amorphous indium gallium zinc oxide with an atomic ratio of In:Ga:Zn = 2:1:3, Zn atom (bonded to 4 O and 1 H; to 4 O without the defect; 1.96 Å from the defect) at an O vacancy holding one H (charge -1; as H on metal; the missing O was bonded to 2 In, 1 Ga and 1 Zn; nearest metals In at 1.8 Å, In at 2.2 Å, Ga at 2.4 Å, Zn at 2.8 Å and Zn at 3.4 Å)
functional: DFT-r2SCAN
remark: not checked against measurements; a learned potential made the glass; it may ionize in a larger cell; metals trap two of the electrons, and in HSE06 such forms are almost never as stable as charge +1; includes a lasting rearrangement of the glass; without the cell's charged background, about 0.2 eV higher per unit of positive charge; with the core hole its sign may differ
ΔEB(Zn 1s, initial state) with respect to the pristine-film Zn average: 0.12 eV
Zn 1s BE shift (initial state only, same atom, defective minus pristine): -0.10 eV

a-GaZnO (Ga:Zn = 1:2), Zn atom (bonded to 4 O; 3.18 Å from the defect) at interstitial H (charge +1; as a hydroxyl; nearest metals Zn at 2.3 Å, Zn at 2.5 Å, Ga at 2.6 Å, Zn at 2.8 Å and Ga at 2.9 Å)
functional: DFT-r2SCAN
remark: not checked against measurements; a learned potential made the glass; includes a lasting rearrangement of the glass; without the cell's charged background, about 0.2 eV higher per unit of positive charge; with the core hole its sign may differ
ΔEB(Zn 1s, initial state) with respect to the pristine-film Zn average: -0.15 eV
Zn 1s BE shift (initial state only, same atom, defective minus pristine): -0.03 eV

a-InZnO (In:Zn = 1:5), Zn atom (bonded to 5 O; 3.81 Å from the defect) at an O vacancy with one H 2.2 Å away (charge -1; as H on metal; the missing O was bonded to 4 Zn; the metals nearest to the vacant site are Zn at 1.6 Å, Zn at 1.6 Å, Zn at 1.9 Å, Zn at 2.3 Å and Zn at 3.4 Å)
functional: DFT-r2SCAN
remark: not checked against measurements; a learned potential made the glass; it may ionize in a larger cell; metals trap two of the electrons, and in HSE06 such forms are almost never as stable as charge +1; without the cell's charged background, about 0.2 eV higher per unit of positive charge; with the core hole its sign may differ
ΔEB(Zn 1s, initial state) with respect to the pristine-film Zn average: -0.55 eV
Zn 1s BE shift (initial state only, same atom, defective minus pristine): -0.04 eV

a-InZnO (In:Zn = 2:1), Zn atom (bonded to 4 O; 3.71 Å from the defect) at interstitial H (charge -1; as H on metal; nearest metals In at 1.8 Å, In at 2.0 Å, Zn at 2.9 Å, Zn at 3.1 Å and In at 3.4 Å)
functional: DFT-r2SCAN
remark: not checked against measurements; a learned potential made the glass; usually not the lowest form at this charge; without the cell's charged background, about 0.2 eV higher per unit of positive charge; with the core hole its sign may differ
ΔEB(Zn 1s, initial state) with respect to the pristine-film Zn average: -0.47 eV
Zn 1s BE shift (initial state only, same atom, defective minus pristine): -0.10 eV

amorphous indium gallium zinc oxide with an atomic ratio of In:Ga:Zn = 5:1:3, Zn atom (bonded to 4 O and 1 H; to 4 O without the defect; 1.94 Å from the defect) at interstitial H (charge -1; as H on metal; nearest metals Zn at 1.7 Å, Zn at 1.9 Å, In at 2.3 Å, Ga at 2.4 Å and Zn at 3.1 Å)
functional: DFT-r2SCAN
remark: not checked against measurements; a learned potential made the glass; usually not the lowest form at this charge; without the cell's charged background, about 0.2 eV higher per unit of positive charge; with the core hole its sign may differ
ΔEB(Zn 1s, initial state) with respect to the pristine-film Zn average: 0.12 eV
Zn 1s BE shift (initial state only, same atom, defective minus pristine): -0.09 eV

a-InZnO (In:Zn = 1:2), Zn atom (neighbours O at 1.94, 1.95 and 1.97 Å; H at 1.69 Å; nearest metal Zn at 2.88 Å; 1.69 Å from the defect) at an O vacancy holding one H (charge +1; as H on metal; the missing O was bonded to 2 In and 2 Zn; nearest metals Zn at 2.0 Å, In at 2.1 Å, Zn at 2.1 Å, In at 2.5 Å and Zn at 2.9 Å)
functional: DFT-r2SCAN
remark: not checked against measurements; a learned potential made the glass; without the cell's charged background, about 0.2 eV higher per unit of positive charge; with the core hole its sign may differ
ΔEB(Zn 1s, initial state) with respect to the pristine-film Zn average: 0.63 eV
Zn 1s BE shift (initial state only, same atom, defective minus pristine): 0.62 eV

amorphous indium gallium zinc oxide with an atomic ratio of In:Ga:Zn = 5:1:6, Zn atom (bonded to 5 O and 1 H; to 5 O without the defect; 1.86 Å from the defect) at interstitial H (charge -1; as H on metal; nearest metals Zn at 1.6 Å, Zn at 1.9 Å, In at 2.0 Å, Zn at 2.2 Å and In at 3.4 Å)
functional: DFT-r2SCAN
remark: not checked against measurements; a learned potential made the glass; usually not the lowest form at this charge; without the cell's charged background, about 0.2 eV higher per unit of positive charge; with the core hole its sign may differ
ΔEB(Zn 1s, initial state) with respect to the pristine-film Zn average: 0.16 eV
Zn 1s BE shift (initial state only, same atom, defective minus pristine): 0.02 eV

amorphous Ga-Zn oxide (Ga:Zn = 2:1), Zn atom (bonded to 4 O; 2.63 Å from the defect) at an O vacancy with one H 4.1 Å away (charge -1; as H on metal; the missing O was bonded to 2 Ga and 1 Zn; the metals nearest to the vacant site are Zn at 1.3 Å, Ga at 1.4 Å, Ga at 2.5 Å, Ga at 3.3 Å and Ga at 3.7 Å)
functional: DFT-r2SCAN
remark: not checked against measurements; a learned potential made the glass; metals trap two of the electrons; includes a lasting rearrangement of the glass; without the cell's charged background, about 0.2 eV higher per unit of positive charge; with the core hole its sign may differ
ΔEB(Zn 1s, initial state) with respect to the pristine-film Zn average: 0.04 eV
Zn 1s BE shift (initial state only, same atom, defective minus pristine): 0.08 eV

a-GaZnO (Ga:Zn = 1:5), Zn atom (bonded to 3 O and 1 H; to 4 O without the defect; 1.93 Å from the defect) at an O vacancy holding one H (charge +1; as H on metal; the missing O was bonded to 1 Ga and 3 Zn; nearest metals Ga at 1.8 Å, Zn at 2.0 Å, Zn at 2.5 Å, Zn at 2.7 Å and Ga at 3.2 Å)
functional: DFT-r2SCAN
remark: not checked against measurements; a learned potential made the glass; without the cell's charged background, about 0.2 eV higher per unit of positive charge; with the core hole its sign may differ
ΔEB(Zn 1s, initial state) with respect to the pristine-film Zn average: 0.96 eV
Zn 1s BE shift (initial state only, same atom, defective minus pristine): 0.56 eV

amorphous indium gallium zinc oxide with an atomic ratio of In:Ga:Zn = 1:3:2, Zn atom (bonded to 3 O and 1 H; to 4 O without the defect; 1.80 Å from the defect) at an O vacancy holding two H (charge +2; as one H on metal and a hydroxyl; the missing O was bonded to 1 Ga and 3 Zn; nearest metals Zn at 1.8 Å, Zn at 1.9 Å, Ga at 2.2 Å, Zn at 2.9 Å and Ga at 3.3 Å)
functional: DFT-r2SCAN
remark: not checked against measurements; a learned potential made the glass; without the cell's charged background, about 0.2 eV higher per unit of positive charge; with the core hole its sign may differ
ΔEB(Zn 1s, initial state) with respect to the pristine-film Zn average: 0.99 eV
Zn 1s BE shift (initial state only, same atom, defective minus pristine): 0.33 eV

amorphous In-Ga-Zn oxide (In:Ga:Zn = 2:1:2), Zn atom (bonded to 5 O; to 4 O without the defect; 3.80 Å from the defect) at an O vacancy (charge +2; the missing O was bonded to 3 In; nearest metals In at 2.3 Å, In at 2.4 Å, In at 2.5 Å, Zn at 3.2 Å and In at 3.4 Å)
functional: DFT-r2SCAN
remark: not checked against measurements; a learned potential made the glass; includes a lasting rearrangement of the glass; without the cell's charged background, about 0.2 eV higher per unit of positive charge; with the core hole its sign may differ
ΔEB(Zn 1s, initial state) with respect to the pristine-film Zn average: -0.06 eV
Zn 1s BE shift (initial state only, same atom, defective minus pristine): -0.11 eV

amorphous indium gallium zinc oxide with an atomic ratio of In:Ga:Zn = 1:3:6, Zn atom (bonded to 5 O; 2.37 Å from the defect) at an O vacancy (charge +2; the missing O was bonded to 3 In and 1 Zn; nearest metals Zn at 2.4 Å, In at 2.4 Å, In at 2.5 Å, In at 2.7 Å and In at 2.9 Å)
functional: DFT-r2SCAN
remark: not checked against measurements; a learned potential made the glass; includes a lasting rearrangement of the glass; without the cell's charged background, about 0.2 eV higher per unit of positive charge; with the core hole its sign may differ
ΔEB(Zn 1s, initial state) with respect to the pristine-film Zn average: 0.22 eV
Zn 1s BE shift (initial state only, same atom, defective minus pristine): 0.01 eV